With r2SCAN+rVV10, we obtain for Si3N4 (10-10) (P31c) covered by P (010) (Cmce) a separation work of 0.912 J m-2, a shortest film–substrate distance of 2.36 Å and a dipole potential step across the interface of -0.864 eV.

Calculations on P-3m1 TiSe2(0001) on Pnma Ni2Si(100) with r2SCAN+rVV10 yield a separation work of 1.42 J m-2, a shortest film–substrate distance of 2.22 Å and a contact potential difference (CPD) of 0.899 eV.

With r2SCAN+rVV10, we obtain for Ag2BaSnS4 (001) (I222) covered by HfRu (100) (Pm-3m) (remark: this method failed a lab check: work of separation) a separation work of 2.80 J m-2.

With r2SCAN+rVV10, we obtain for TiB (001) (Pnma) covered by RuAl (100) (Pm-3m) a separation work of 7.49 J m-2, a shortest film–substrate distance of 2.15 Å and a contact potential difference (CPD) of 0.429 eV.

Calculations on ScPd3 (111) (Pm-3m) covered by Cu (111) (Fm-3m), lattice match 3 with r2SCAN+rVV10 yield a separation work of 3.40 J m-2, a shortest film–substrate distance of 2.44 Å and a contact potential difference (CPD) of 0.596 eV.

With r2SCAN+rVV10, we obtain for P-4m2 Si3Ge(210) [diamond structure (310)] on Pnma TcP3(100) a separation work of 1.90 J m-2, a shortest film–substrate distance of 2.24 Å and a dipole potential step across the interface of -0.231 eV.

Calculations on Ca4Sb2O (001) (I4/mmm) covered by Nb5B6 (010) (Cmmm) with r2SCAN+rVV10 (remark: this method failed a lab check: work of separation) yield a separation work of 2.14 J m-2.

Calculations on SnO (001) (P4/nmm) covered by GaAs (110) (F-43m) with r2SCAN+rVV10 yield a separation work of 0.439 J m-2, a shortest film–substrate distance of 2.77 Å and a dipole potential step across the interface of 0.703 eV.